Calculated properties

Ti₇HfN₈ [C2/m, no. 12] / MACE-MPA-0 (machine-learned potential) / formation energy: -1.78 eV/atom
Cd₂Mg₂Se₃Te [R3m, no. 160] / r2SCAN+D3(BJ)-ATM (remark: doubtful: it includes the strain energy of another functional's geometry) / formation energy: -1.01 eV/atom